Computed values

When Mg₂ScCu in I4/mmm is calculated with PET-OMat-S (machine-learned potential), the elastic stiffness constant C44 is 37.14 GPa, the Poisson's ratio from the Hill-averaged bulk and shear moduli is 0.287, the longitudinal sound velocity v_l (polycrystalline) is 5.174 km s⁻¹, the polycrystalline shear wave velocity is 2.826 km s⁻¹ and the Debye temperature from elastic constants is 347.6 K.

We ran MACE-MPA-0 (machine-learned potential) on RuCu₄ in R3̄m and found that its elastic stiffness constant C44 is 50.87 GPa, its Poisson's ratio from the Hill-averaged bulk and shear moduli is 0.335, its longitudinal sound velocity v_l (polycrystalline) is 4.947 km s⁻¹, its polycrystalline shear wave velocity is 2.466 km s⁻¹ and its Debye temperature from elastic constants is 354.9 K.

When RaPbSO₆ in P312 is calculated with PET-MAD-S 1.6 (machine-learned potential), the elastic stiffness constant C44 is 47.89 GPa, the Poisson's ratio from the Hill-averaged bulk and shear moduli is 0.301, the longitudinal sound velocity v_l (polycrystalline) is 4.660 km s⁻¹, the polycrystalline shear wave velocity is 2.486 km s⁻¹ and the Debye temperature from elastic constants is 334.7 K.

When Zn₂GeSiAs₄ in I4̄ is calculated with PET-OMAD-S+D3(BJ) (machine-learned potential), the elastic stiffness constant C44 is 53.99 GPa, the Poisson's ratio from the Hill-averaged bulk and shear moduli is 0.268, the longitudinal sound velocity v_l (polycrystalline) is 4.969 km s⁻¹, the polycrystalline shear wave velocity is 2.798 km s⁻¹ and the Debye temperature from elastic constants is 334.8 K.

When ordered Ga₀.₂Al₀.₈Sb in R3m is calculated with PET-OMAD-S+D3(BJ) (machine-learned potential), the elastic stiffness constant C44 is 25.50 GPa, the Poisson's ratio from the Hill-averaged bulk and shear moduli is 0.278, the Vickers hardness (empirical model) is 4.396 GPa, the longitudinal sound velocity v_l (polycrystalline) is 4.509 km s⁻¹, the polycrystalline shear wave velocity is 2.501 km s⁻¹ and the Debye temperature from elastic constants is 272.9 K.

When Sr2Ir2InSi in P4mm is calculated with PET-OMat-S (machine-learned potential), the elastic stiffness constant C44 is 23.74 GPa, the Poisson's ratio from the Hill-averaged bulk and shear moduli is 0.195, the longitudinal sound velocity v_l (polycrystalline) is 3.398 km s⁻¹, the polycrystalline shear wave velocity is 2.091 km s⁻¹ and the Debye temperature from elastic constants is 235.9 K.

When HfNbCN in P6̄m2 is calculated with PET-MAD-S 1.6 (machine-learned potential), the elastic stiffness constant C44 is 135.5 GPa, the Poisson's ratio from the Hill-averaged bulk and shear moduli is 0.235, the longitudinal sound velocity v_l (polycrystalline) is 6.645 km s⁻¹, the polycrystalline shear wave velocity is 3.909 km s⁻¹ and the Debye temperature from elastic constants is 571.8 K.

We ran PBEsol on ordered Cd₀.₂Hg₀.₈Te in R3m and found that its elastic stiffness constant C44 is 12.13 GPa, its Poisson's ratio from the Hill-averaged bulk and shear moduli is 0.350, its longitudinal sound velocity v_l (polycrystalline) is 2.843 km s⁻¹, its polycrystalline shear wave velocity is 1.367 km s⁻¹ and its Debye temperature from elastic constants is 140.7 K.

We ran PET-OMAD-S (machine-learned potential) on InAlN2 in P3m1 and found that its elastic stiffness constant C44 is 58.78 GPa, its Poisson's ratio from the Hill-averaged bulk and shear moduli is 0.307, its Vickers hardness (empirical model) is 10.67 GPa, its longitudinal sound velocity v_l (polycrystalline) is 6.816 km s⁻¹, its polycrystalline shear wave velocity is 3.598 km s⁻¹ and its Debye temperature from elastic constants is 510.4 K.

We ran PET-OMAD-S (machine-learned potential) on In₄NPAs₂ in P4̄m2 and found that its elastic stiffness constant C44 is 35.31 GPa, its Poisson's ratio from the Hill-averaged bulk and shear moduli is 0.314, its Vickers hardness (empirical model) is 4.490 GPa, its longitudinal sound velocity v_l (polycrystalline) is 4.389 km s⁻¹, its polycrystalline shear wave velocity is 2.284 km s⁻¹ and its Debye temperature from elastic constants is 264.5 K.

We ran PET-OMAD-S (machine-learned potential) on CsCaAs in P4/nmm and found that its elastic stiffness constant C44 is 7.78 GPa, its Poisson's ratio from the Hill-averaged bulk and shear moduli is 0.268, its longitudinal sound velocity v_l (polycrystalline) is 3.130 km s⁻¹, its polycrystalline shear wave velocity is 1.762 km s⁻¹ and its Debye temperature from elastic constants is 177.3 K.

We ran PET-OMat-S (machine-learned potential) on Cs₂CaMgAs₂ in P4̄m2 and found that its elastic stiffness constant C44 is 8.76 GPa, its Poisson's ratio from the Hill-averaged bulk and shear moduli is 0.242, its longitudinal sound velocity v_l (polycrystalline) is 3.006 km s⁻¹, its polycrystalline shear wave velocity is 1.753 km s⁻¹ and its Debye temperature from elastic constants is 177.3 K.

When MgHg₂Te₃ in P3m1 is calculated with GAM, the elastic stiffness constant C44 is 10.13 GPa, the Poisson's ratio from the Hill-averaged bulk and shear moduli is 0.312, the longitudinal sound velocity v_l (polycrystalline) is 2.716 km s⁻¹, the polycrystalline shear wave velocity is 1.419 km s⁻¹ and the Debye temperature from elastic constants is 140.3 K.

We ran SevenNet-0 (machine-learned potential) on MgTiPt6 in P4/mmm and found that its elastic stiffness constant C44 is 53.58 GPa, its Poisson's ratio from the Hill-averaged bulk and shear moduli is 0.379, its longitudinal sound velocity v_l (polycrystalline) is 3.876 km s⁻¹, its polycrystalline shear wave velocity is 1.710 km s⁻¹ and its Debye temperature from elastic constants is 230.3 K.

We ran PET-OMat-S (machine-learned potential) on TaRu₅Al₄ in P4/mmm and found that its elastic stiffness constant C44 is 105.0 GPa, its Poisson's ratio from the Hill-averaged bulk and shear moduli is 0.280, its longitudinal sound velocity v_l (polycrystalline) is 6.060 km s⁻¹, its polycrystalline shear wave velocity is 3.352 km s⁻¹ and its Debye temperature from elastic constants is 460.0 K.

We ran SevenNet-l3i5 (machine-learned potential) on Li₂Cd₂PBi in R3m and found that its elastic stiffness constant C44 is 13.10 GPa, its Poisson's ratio from the Hill-averaged bulk and shear moduli is 0.355, its longitudinal sound velocity v_l (polycrystalline) is 2.918 km s⁻¹, its polycrystalline shear wave velocity is 1.384 km s⁻¹ and its Debye temperature from elastic constants is 162.7 K.

When EuMg₆In₂ in P4/mmm is calculated with PET-OMat-S (machine-learned potential), the elastic stiffness constant C44 is 22.07 GPa, the Poisson's ratio from the Hill-averaged bulk and shear moduli is 0.295, the longitudinal sound velocity v_l (polycrystalline) is 3.837 km s⁻¹, the polycrystalline shear wave velocity is 2.068 km s⁻¹ and the Debye temperature from elastic constants is 233.1 K.

When Sc₂CaSnO₆ in R3 is calculated with MACE-MPA-0 (machine-learned potential), the elastic stiffness constant C44 is 68.15 GPa, the Poisson's ratio from the Hill-averaged bulk and shear moduli is 0.296, the longitudinal sound velocity v_l (polycrystalline) is 7.299 km s⁻¹, the polycrystalline shear wave velocity is 3.930 km s⁻¹ and the Debye temperature from elastic constants is 557.5 K.

We ran MACE-MPA-0 (machine-learned potential) on Mg₃Zn₄O₇ in R3m and found that its elastic stiffness constant C44 is 38.18 GPa, its Poisson's ratio from the Hill-averaged bulk and shear moduli is 0.338, its longitudinal sound velocity v_l (polycrystalline) is 6.540 km s⁻¹, its polycrystalline shear wave velocity is 3.236 km s⁻¹ and its Debye temperature from elastic constants is 468.1 K.

We ran PET-OMat-S (machine-learned potential) on ScAuO2 in R-3m and found that its elastic stiffness constant C44 is 13.44 GPa, its Poisson's ratio from the Hill-averaged bulk and shear moduli is 0.370, its longitudinal sound velocity v_l (polycrystalline) is 4.669 km s⁻¹, its polycrystalline shear wave velocity is 2.119 km s⁻¹ and its Debye temperature from elastic constants is 293.7 K.

We ran PBEsol on Lu6WS12 in R-3 and found that its elastic stiffness constant C44 is 27.20 GPa.

When CsInS₂ in I4̄m2 is calculated with PET-OMAD-S (machine-learned potential), the elastic stiffness constant C44 is 20.35 GPa, the Poisson's ratio from the Hill-averaged bulk and shear moduli is 0.273, the longitudinal sound velocity v_l (polycrystalline) is 3.601 km s⁻¹, the polycrystalline shear wave velocity is 2.011 km s⁻¹ and the Debye temperature from elastic constants is 218.4 K.

We ran HSE06 on NiCu₂Si in I4/mmm and found that its elastic stiffness constant C44 is 76.39 GPa.

We ran MACE-MPA-0 (machine-learned potential) on CsKTe in P4₂/mmc and found that its elastic stiffness constant C44 is 1.08 GPa, its Poisson's ratio from the Hill-averaged bulk and shear moduli is 0.397, its longitudinal sound velocity v_l (polycrystalline) is 2.227 km s⁻¹, its polycrystalline shear wave velocity is 0.920 km s⁻¹ and its Debye temperature from elastic constants is 82.24 K.

We ran PET-OMAD-S (machine-learned potential) on ordered GaP₀.₈Sb₀.₂ in I4̄m2 and found that its elastic stiffness constant C44 is 50.44 GPa, its Poisson's ratio from the Hill-averaged bulk and shear moduli is 0.270, its Vickers hardness (empirical model) is 5.839 GPa, its longitudinal sound velocity v_l (polycrystalline) is 5.181 km s⁻¹, its polycrystalline shear wave velocity is 2.908 km s⁻¹ and its Debye temperature from elastic constants is 346.1 K.

When NaIrTe₂ in P3̄m1 is calculated with SevenNet-0 (machine-learned potential), the elastic stiffness constant C44 is 10.90 GPa, the Poisson's ratio from the Hill-averaged bulk and shear moduli is 0.371, the longitudinal sound velocity v_l (polycrystalline) is 2.987 km s⁻¹, the polycrystalline shear wave velocity is 1.355 km s⁻¹ and the Debye temperature from elastic constants is 153.4 K.

We ran PET-OMat-S (machine-learned potential) on InAl₅N₄Sb₂ in R3 and found that its elastic stiffness constant C44 is 22.02 GPa, its Poisson's ratio from the Hill-averaged bulk and shear moduli is 0.315, its longitudinal sound velocity v_l (polycrystalline) is 5.433 km s⁻¹, its polycrystalline shear wave velocity is 2.825 km s⁻¹ and its Debye temperature from elastic constants is 358.1 K.

We ran PET-MAD-S 1.6 (machine-learned potential) on CaScP in P4/nmm and found that its elastic stiffness constant C44 is 54.97 GPa, its Poisson's ratio from the Hill-averaged bulk and shear moduli is 0.215, its longitudinal sound velocity v_l (polycrystalline) is 6.663 km s⁻¹, its polycrystalline shear wave velocity is 4.016 km s⁻¹ and its Debye temperature from elastic constants is 473.2 K.

When AgZnVS₄ in I4̄ is calculated with PET-OMAD-S (machine-learned potential), the elastic stiffness constant C44 is 14.60 GPa, the max. Γ phonon freq. (computed cell) is 458.1 cm^-1, the Poisson's ratio from the Hill-averaged bulk and shear moduli is 0.321, the longitudinal sound velocity v_l (polycrystalline) is 3.485 km s⁻¹, the polycrystalline shear wave velocity is 1.790 km s⁻¹ and the Debye temperature from elastic constants is 213.7 K.

When In₃GaTe₂Se₂ in R3m is calculated with rVV10, the elastic stiffness constant C44 is 9.38 GPa and the Poisson's ratio from the Hill-averaged bulk and shear moduli is 0.286.

When Ti₂VC₃ in P3̄m1 is calculated with PET-OMAD-S (machine-learned potential), the elastic stiffness constant C44 is 185.0 GPa, the Poisson's ratio from the Hill-averaged bulk and shear moduli is 0.233, the longitudinal sound velocity v_l (polycrystalline) is 9.342 km s⁻¹, the polycrystalline shear wave velocity is 5.511 km s⁻¹ and the Debye temperature from elastic constants is 859.8 K.

We ran MACE-MPA-0 (machine-learned potential) on IrNiCuAl₃ in P4mm and found that its elastic stiffness constant C44 is 103.2 GPa, its Poisson's ratio from the Hill-averaged bulk and shear moduli is 0.323, its longitudinal sound velocity v_l (polycrystalline) is 5.697 km s⁻¹, its polycrystalline shear wave velocity is 2.914 km s⁻¹ and its Debye temperature from elastic constants is 414.4 K.